DFT results

otherwise H-covered Si(001)-2×1, band of the scissor of SbH2 bonded to Ge (one mode per cell) at the reacting site after the step SbH3(g) → SbH2* + H* (at the two atoms of one dimer (bare Ge and bare Ge)), 2.4 nm² cell / PBEsol (remark: the product may have lower forms) / harmonic wavenumber 778 cm-1
(101)-oriented alpha-cristobalite SiO<sub>2</sub> with 4.9 Q3 Si-OH surface sites per nm², band of the O-H stretch of weakly hydrogen-bonded OH bonded to Si (3 modes per cell) at the reacting site before the step O-H* + Si(nPr)(OMe)3 → O-Si(nPr)(OMe)2* + MeOH, in-plane cell area of 1.6 nm² / rev-vdW-DF2 (remark: such values missed their lab check in r2SCAN+rVV10) / harmonic wavenumber (intensity-weighted mean) 3538 cm-1